cubic TaRhGe (F-43m) by r2SCAN (remark: signs depend on the cell's orientation) => piezoelectric constant e14 0.03 C/m²
hexagonal BaHfSi3O9 (P-6c2) by r2SCAN (remark: signs depend on the cell's orientation) => electronic contribution to the electro-optic coefficient r22 -0.22 pm/V
hexagonal TbAgPb (P6_3mc) by r2SCAN with spin–orbit coupling (remark: The undoped crystal's own electrons and holes change the coefficient by 10 μV/K or more up to 10²⁰ per cm³ at 300 K, up to 10²⁰ at 600 K and up to 10²¹ at 900 K, and the second set's often at heavier doping and lower temperature too. Those values, of which some even have their sign reversed, hang on the overlap, and on giving electrons and holes the same relaxation time. r2SCAN can close a real gap. In the DFT code and without spin-orbit coupling, HSE06 gives these bands no gap) => undoped a-axis Seebeck coefficient at room temperature -14 μV K⁻¹, undoped a-axis Seebeck coefficient at 600 K -25 μV K⁻¹, undoped a-axis Seebeck coefficient at 900 K -30 μV K⁻¹, intrinsic Seebeck coefficient along the c axis at room temperature -26 μV K⁻¹, intrinsic Seebeck coefficient along the c axis at 600 K -43 μV K⁻¹, intrinsic Seebeck coefficient along the c axis at 900 K -48 μV K⁻¹
monoclinic ordered AgTe0.5Se0.5 (Cm) by r2SCAN with spin–orbit coupling (remark: The undoped crystal's own electrons and holes change the coefficient by 10 μV/K or more up to 10²¹ per cm³ at 300 K, up to 10²¹ at 600 K and up to 10²¹ at 900 K, and the second set's often at heavier doping and lower temperature too. Those values, of which some even have their sign reversed, hang on the overlap, and on giving electrons and holes the same relaxation time. r2SCAN can close a real gap. HSE06 gives these bands no gap) => ratio of electrical conductivity to relaxation time along the highest-conductivity axis at room temperature without doping 140 ×10¹⁸ per Ω m s, ratio of electrical conductivity to relaxation time along the highest-conductivity axis at 600 K without doping 140 ×10¹⁸ per Ω m s, ratio of electrical conductivity to relaxation time along the highest-conductivity axis at 900 K without doping 150 ×10¹⁸ per Ω m s, second-largest principal value of intrinsic σ/τ at room temperature 71 ×10¹⁸ per Ω m s, second-largest principal value of intrinsic σ/τ at 600 K 71 ×10¹⁸ per Ω m s, second-largest principal value of intrinsic σ/τ at 900 K 72 ×10¹⁸ per Ω m s
Na2Zn2Si2O7 (Ama2) by r2SCAN => high-frequency dielectric constant ε∞ 2.71, vibrational part of the static dielectric constant 4.21, n 1.65, birefringence 0.025, sub-bandgap reflectance 0.060, electronic polarizability volume 13.8 Å³ per formula unit
monoclinic AgAlP2Se6 (C2), valence-band holes by r2SCAN with spin–orbit coupling => peak relaxation-time-normalized power factor at room temperature 13 ×10¹⁰ W/(m K² s), peak relaxation-time-normalized power factor at 600 K 21 ×10¹⁰ W/(m K² s), peak relaxation-time-normalized power factor at 900 K 27 ×10¹⁰ W/(m K² s)
ilmenite-type lithium metaarsenate, 300 K by r2SCAN => frequency at which the normalised accumulated lattice thermal conductivity for 100 nm crystallites reaches 50% 118 1/cm, frequency at which the normalised accumulated lattice thermal conductivity for 100 nm crystallites reaches 90% 244 1/cm
triclinic CdC2O4·3H2O (P-1), valence-band holes by HSE06 with spin–orbit coupling (remark: The holes are so heavy that they may hop rather than move in bands, which the calculation assumes) => S at carrier concentration 1e+18 cm⁻³ and T = 600 K 800 μV K⁻¹, S at carrier concentration 1e+19 cm⁻³ and T = 600 K 602 μV K⁻¹, S at carrier concentration 1e+20 cm⁻³ and T = 600 K 403 μV K⁻¹, S at carrier concentration 1e+21 cm⁻³ and T = 600 K 202 μV K⁻¹